Simulation summary

IrNi5CuAu in Immm was studied in DFT-PBEsol (remark: doubtful), where its density of states N(E) averaged over approximately E_F ± 0.4 eV equals 1.542 states/eV per atom, its spin polarization near the Fermi level equals -18.26 % and its largest atomic spin magnetic moment equals 0.295 μB.
Within vdW-DF-C09, Mg2ZnBN3 in P63/mmc (remark: doubtful: it includes the strain energy of another functional's geometry) is found to have a formation energy from the elements of -0.94 eV/atom.
Within HSEsol, a (110) film of Pb3S2I2 (about 12 Å thick (on the ordered crystal's own axes), with Sr for the outermost Pb) is found to have an E_vac − E_CBM of 3.79 eV.
Pb3CdSSe3 in Cm was studied in DFT-r2SCAN, where its cell volume per atom equals 27.1 Å³/atom.
A (10-10)-oriented surface of Hf6CuAs2 in P-62m (12.7 Å thick film) was studied in DFT-r2SCAN, where its work function φ equals 3.87 eV.
Ru4AlGe5 in Amm2 was studied in DFT-r2SCAN (remark: doubtful: the cell and its end members may not have kept one structure), where its mixing energy relative to Ru2Al3 and Ru2Ge3 in the I4/mmm structure equals -3.120 meV/atom.
A (110)-oriented surface of LiAlTe2 in I-42d (6.7 Å thick film) was studied in PET-MAD-S 1.6+D3(BJ) (machine-learned potential), where its E_surf equals 0.51 J/m2.
The (11-20) surface of CaYPt4In2 in P-6m2 (9.1 Å film) was studied in DFT-r2SCAN, where its avg. NN distance r_NN equals 2.762 Å, its slab thickness between the outermost nuclei equals 7.060 Å and its minimum interatomic distance equals 2.698 Å.